Calculated properties

Compound & Space group & System & Method & Density of states N(E) averaged over approximately EF ± 0.4 eV [states/eV per atom] \\
\hline
Cr3Zr2Si & P6_3/mmc & Ti atom occupying a Cr lattice site, 1 in 18 & HSE06 hybrid DFT & 0.713 \\